DFT results

Task: estimate the r²SCAN+rVV10 on rev-vdW-DF2 geometries result for an ordered monolayer of the phosphonic acid C18H39O3P (R-PO(OH)2 → RPO3* + H2, R = octadecyl) on pristine (110) facet of Ta (molecular coverage 5.21 nm⁻², 2 per periodic cell) (remark: this kind of calculation missed its lab check; such changes were mostly too negative).
Answer: work function change upon coating -3.16 eV

Q: What does r2SCAN give for a Zn atom (bonded to 4 O; 3.92 Å from the defect) at an O vacancy with one H 3.2 Å away (charge -1; as H on metal; the missing O was bonded to 1 In, 1 Ga and 1 Zn; the metals nearest to the vacant site are In at 1.7 Å, In at 2.0 Å, In at 2.3 Å, Zn at 2.3 Å and Zn at 3.7 Å) in amorphous In-Ga-Zn-O (In:Ga:Zn = 5:1:6) (remark: such values missed their lab check; a learned potential made the glass; the structure isn't a minimum in HSE06; metals trap two of the electrons, and in HSE06 such forms are almost never as stable as charge +1)?
A: The ⁶⁷Zn quadrupolar coupling constant C_Q is -18.4 MHz and the quadrupolar asymmetry is 0.43.